Calculated properties

r²SCAN+rVV10 predicts that C₈H₁₂NNaO₁₀ [P-1] has a m_e* (DOS) of 5.8 m_0, an effective DOS N_c (T = 300 K) of 3.5e+20 cm⁻³, a splitting between the lowest and second-lowest conduction bands of 0.16 eV, a m_h* of 18 m_0, a DOS effective mass m*_DOS (holes) of 11 m_0 and an effective density of states at the valence band edge at room temperature of 9.4e+20 cm⁻³.

r²SCAN+rVV10 predicts that C2H10N2O6P2Zn2 [P21/c] has a m_e* (DOS) of 2.4 m_0, an effective DOS N_c (T = 300 K) of 9.5e+19 cm⁻³, a splitting between the lowest and second-lowest conduction bands of 0.20 eV, a m_h* of 4.4 m_0, a DOS effective mass m*_DOS (holes) of 4.3 m_0 and an effective density of states at the valence band edge at room temperature of 2.2e+20 cm⁻³.

r²SCAN+U+rVV10 gives Na₃MnIn₃Br₈ [R-3m] a m_e* (DOS) of 0.60 m_0, an effective DOS N_c (T = 300 K) of 1.2e+19 cm⁻³, a spacing of the two lowest conduction bands in the spin channel of the CBM of 0.34 eV, a m_h* of 0.79 m_0, a DOS effective mass m*_DOS (holes) of 1.3 m_0 and an effective density of states at the valence band edge at room temperature of 3.9e+19 cm⁻³.

r²SCAN+U gives MgV2O4 [Cm] a m_e* (DOS) of 17 m_0, an effective DOS N_c (T = 300 K) of 1.8e+21 cm⁻³, a spacing of the two lowest conduction bands in the spin channel of the CBM of 0.01 eV, a m_h* of 6.5 m_0, a DOS effective mass m*_DOS (holes) of 6.0 m_0 and an effective density of states at the valence band edge at room temperature of 3.7e+20 cm⁻³.

r²SCAN+U gives Sr₄NiRe₂O₁₂ [R-3m] a m_e* (DOS) of 5.8 m_0, an effective DOS N_c (T = 300 K) of 3.5e+20 cm⁻³, a spacing of the two lowest conduction bands in the spin channel of the CBM of 0.01 eV, an energy offset to the CBM of the other spin channel of 0.03 eV, a m_h* of 3.0 m_0 and a DOS effective mass m*_DOS (holes) of 10 m_0.

r²SCAN+rVV10 gives K₂HfSe₃ [C2/m] a m_e* (DOS) of 3.1 m_0, an effective DOS N_c (T = 300 K) of 1.4e+20 cm⁻³, a splitting between the lowest and second-lowest conduction bands of 0.05 eV, a m_h* of 0.90 m_0, a DOS effective mass m*_DOS (holes) of 1.4 m_0 and an effective density of states at the valence band edge at room temperature of 4.1e+19 cm⁻³.

r²SCAN+U predicts that double perovskite Ca₂CrSbO₆ has a m_e* (DOS) of 1.1 m_0, an effective DOS N_c (T = 300 K) of 2.8e+19 cm⁻³, a spacing of the two lowest conduction bands in the spin channel of the CBM of 0.00 eV, an energy offset to the CBM of the other spin channel of 0.49 eV, a m_h* of 2.6 m_0 and a DOS effective mass m*_DOS (holes) of 2.9 m_0.

r²SCAN+rVV10 gives Rb₂LiBP₂ [C2/m] a m_e* (DOS) of 1.5 m_0, an effective DOS N_c (T = 300 K) of 4.4e+19 cm⁻³, a splitting between the lowest and second-lowest conduction bands of 0.54 eV, a m_h* of 1.1 m_0, a DOS effective mass m*_DOS (holes) of 1.3 m_0 and an effective density of states at the valence band edge at room temperature of 3.9e+19 cm⁻³.

r²SCAN+U predicts that CaCuCo₂F₈ [Cmmm] has a m_e* (DOS) of 22 m_0, an effective DOS N_c (T = 300 K) of 2.5e+21 cm⁻³, a spacing of the two lowest conduction bands in the spin channel of the CBM of 2.45 eV, a m_h* of 7.6 m_0, a DOS effective mass m*_DOS (holes) of 13 m_0 and an effective density of states at the valence band edge at room temperature of 1.1e+21 cm⁻³.

r²SCAN gives Rb₂Pu₃RuO₁₂ [P2] a m_e* (DOS) of 3.5 m_0, an effective DOS N_c (T = 300 K) of 1.6e+20 cm⁻³, a spacing of the two lowest conduction bands in the spin channel of the CBM of 0.00 eV, an energy offset to the CBM of the other spin channel of 0.11 eV, a m_h* of 5.3 m_0 and a DOS effective mass m*_DOS (holes) of 4.3 m_0.

r²SCAN+U gives VSi₂O₆ [C2/c] a m_e* (DOS) of 9.1 m_0, an effective DOS N_c (T = 300 K) of 6.9e+20 cm⁻³, a spacing of the two lowest conduction bands in the spin channel of the CBM of 0.00 eV, an energy offset to the CBM of the other spin channel of 0.82 eV, a m_h* of 9.3 m_0 and a DOS effective mass m*_DOS (holes) of 9.4 m_0.

r²SCAN+rVV10 predicts that Cd₃MnS₄ [P-43m] has a m_e* (DOS) of 0.22 m_0, an effective DOS N_c (T = 300 K) of 2.5e+18 cm⁻³, a spacing of the two lowest conduction bands in the spin channel of the CBM of 1.14 eV, a m_h* of 0.88 m_0, a DOS effective mass m*_DOS (holes) of 3.4 m_0 and an effective density of states at the valence band edge at room temperature of 1.6e+20 cm⁻³.